First-principles data

Calculations on Ti2MgC (P6_3/mmc) with revTPSS yield a near-Fermi-level density of states (DOS, window half-width ≈ 0.2 eV) of 0.756 states/eV per atom.